Compound & Symmetry & Method & Density [g/cm³] \\
\hline
CsPaSe$_3$ & #221 & GGA-PBEsol & 6.10 \\